According to DFT-r2SCAN, rhombohedral Ca4Rh9Ga5 (space group R-3m) has a Ca 3d contribution to N(EF) in states per eV per Ca atom of 0.20, a Rh 4d contribution to N(EF) in states per eV per Rh atom of 0.67, a Ga 4s contribution to N(EF) in states per eV per Ga atom of 0.067 and a Ga 4p contribution to N(EF) in states per eV per Ga atom of 0.31. At the DFT-r2SCAN level, trigonal ditantalum carbide (Ta2C) (space group P-31m) shows a Ta 5d contribution to N(EF) in states per eV per Ta atom of 0.41 and a C 2p contribution to N(EF) in states per eV per C atom of 0.066. According to DFT-r2SCAN, orthorhombic PdZnIn (space group Cmcm) has a Pd 4d contribution to N(EF) in states per eV per Pd atom of 0.14, a Zn 3d contribution to N(EF) in states per eV per Zn atom of 0.007, an In 5s contribution to N(EF) in states per eV per In atom of 0.090 and an In 5p contribution to N(EF) in states per eV per In atom of 0.36. At the DFT-r2SCAN level, tetragonal Hf4RhAl (space group I422) shows a Hf 5d contribution to N(EF) in states per eV per Hf atom of 0.69, a Rh 4d contribution to N(EF) in states per eV per Rh atom of 0.31 and an Al 3p contribution to N(EF) in states per eV per Al atom of 0.24. According to DFT-r2SCAN, Cr2IrN (space group R3m) has a Cr 3d contribution to N(EF) in states per eV per Cr atom of 0.54, an Ir 5d contribution to N(EF) in states per eV per Ir atom of 0.51 and a N 2p contribution to N(EF) in states per eV per N atom of 0.10. According to DFT-r2SCAN, Hf3ZrPt2 (space group P4mm) has a Hf 5d contribution to N(EF) in states per eV per Hf atom of 0.44, a Zr 4d contribution to N(EF) in states per eV per Zr atom of 0.48 and a Pt 5d contribution to N(EF) in states per eV per Pt atom of 0.20. According to DFT-r2SCAN, orthorhombic LaPtIn4 (space group Cmcm) has a La 5d contribution to N(EF) in states per eV per La atom of 0.46, a La 4f contribution to N(EF) in states per eV per La atom of 0.11, a Pt 5d contribution to N(EF) in states per eV per Pt atom of 0.15, an In 5s contribution to N(EF) in states per eV per In atom of 0.051 and an In 5p contribution to N(EF) in states per eV per In atom of 0.22. According to DFT-r2SCAN, tetragonal NiIrPt (space group P4mm) has a Ni 3d contribution to N(EF) in states per eV per Ni atom of 0.86, an Ir 5d contribution to N(EF) in states per eV per Ir atom of 0.71 and a Pt 5d contribution to N(EF) in states per eV per Pt atom of 0.52. At the DFT-r2SCAN level, monoclinic Ni7Ge3 (space group C2/m) shows a Ni 3d contribution to N(EF) in states per eV per Ni atom of 0.53, a Ge 4s contribution to N(EF) in states per eV per Ge atom of 0.040 and a Ge 4p contribution to N(EF) in states per eV per Ge atom of 0.26. According to DFT-r2SCAN, ZrTi4Ru5 (space group P4/mmm) has a Zr 4d contribution to N(EF) in states per eV per Zr atom of 0.28, a Ti 3d contribution to N(EF) in states per eV per Ti atom of 0.27 and a Ru 4d contribution to N(EF) in states per eV per Ru atom of 0.12. At the DFT-r2SCAN level, tetragonal Sc3MnRu4 (space group P4/mmm) shows a Sc 3d contribution to N(EF) in states per eV per Sc atom of 0.34, a Mn 3d contribution to N(EF) in states per eV per Mn atom of 0.36 and a Ru 4d contribution to N(EF) in states per eV per Ru atom of 0.58. According to DFT-r2SCAN, orthorhombic Ca3Ag2Ga2 (space group Pbcm) has a Ca 3d contribution to N(EF) in states per eV per Ca atom of 0.39, an Ag 4d contribution to N(EF) in states per eV per Ag atom of 0.074, a Ga 4s contribution to N(EF) in states per eV per Ga atom of 0.025 and a Ga 4p contribution to N(EF) in states per eV per Ga atom of 0.78. According to DFT-r2SCAN, tetragonal YAuP2 (space group P4/nmm) has an Y 4d contribution to N(EF) in states per eV per Y atom of 0.13, an Au 5d contribution to N(EF) in states per eV per Au atom of 0.071 and a P 3p contribution to N(EF) in states per eV per P atom of 0.29. According to r²SCAN+rVV10, Ba2AuBi5 (space group I4mm) has a Ba 5d contribution to N(EF) in states per eV per Ba atom of 0.33, an Au 5d contribution to N(EF) in states per eV per Au atom of 0.15, a Bi 6s contribution to N(EF) in states per eV per Bi atom of 0.039 and a Bi 6p contribution to N(EF) in states per eV per Bi atom of 0.61. According to DFT-r2SCAN, orthorhombic TiV4Al (space group Cmmm) has a Ti 3d contribution to N(EF) in states per eV per Ti atom of 0.85, a V 3d contribution to N(EF) in states per eV per V atom of 0.75 and an Al 3p contribution to N(EF) in states per eV per Al atom of 0.21. According to DFT-r2SCAN, hexagonal Sc6NiSi2 (space group P-62m) has a Sc 3d contribution to N(EF) in states per eV per Sc atom of 0.74, a Ni 3d contribution to N(EF) in states per eV per Ni atom of 0.32 and a Si 3p contribution to N(EF) in states per eV per Si atom of 0.29. According to DFT-r2SCAN, monoclinic La5Ag2 (space group C2/c) has a La 5d contribution to N(EF) in states per eV per La atom of 1.00, a La 4f contribution to N(EF) in states per eV per La atom of 0.11 and an Ag 4d contribution to N(EF) in states per eV per Ag atom of 0.056. At the r²SCAN+rVV10 level, hexagonal Ta2Te3Se (space group P-6m2) shows a Ta 5d contribution to N(EF) in states per eV per Ta atom of 0.92, a Te 5s contribution to N(EF) in states per eV per Te atom of 0.007, a Te 5p contribution to N(EF) in states per eV per Te atom of 0.15 and a Se 4p contribution to N(EF) in states per eV per Se atom of 0.12. At the DFT-r2SCAN level, alpha-samarium metal (space group R-3m) shows a Sm 5d contribution to N(EF) in states per eV per Sm atom of 0.96. At the DFT-r2SCAN level, Ba6Ag5Bi (space group Immm) shows a Ba 5d contribution to N(EF) in states per eV per Ba atom of 1.02, an Ag 4d contribution to N(EF) in states per eV per Ag atom of 0.028, a Bi 6s contribution to N(EF) in states per eV per Bi atom of 0.023 and a Bi 6p contribution to N(EF) in states per eV per Bi atom of 0.28. According to DFT-r2SCAN, cubic Mg8Pt4B (space group Fd-3m) has a Pt 5d contribution to N(EF) in states per eV per Pt atom of 0.10 and a B 2p contribution to N(EF) in states per eV per B atom of 0.24. According to r²SCAN+rVV10, monoclinic Fr4BiBr (space group C2/c) has a Bi 6s contribution to N(EF) in states per eV per Bi atom of 0.00, a Bi 6p contribution to N(EF) in states per eV per Bi atom of 0.16 and a Br 4p contribution to N(EF) in states per eV per Br atom of 0.00. At the DFT-r2SCAN level, MgNbCoIr (space group F-43m) shows a Nb 4d contribution to N(EF) in states per eV per Nb atom of 0.61, a Co 3d contribution to N(EF) in states per eV per Co atom of 0.32 and an Ir 5d contribution to N(EF) in states per eV per Ir atom of 0.26. At the DFT-r2SCAN level, orthorhombic Sc5Sn2Si2 (space group Cmce) shows a Sc 3d contribution to N(EF) in states per eV per Sc atom of 0.44, a Sn 5s contribution to N(EF) in states per eV per Sn atom of 0.010, a Sn 5p contribution to N(EF) in states per eV per Sn atom of 0.30 and a Si 3p contribution to N(EF) in states per eV per Si atom of 0.091.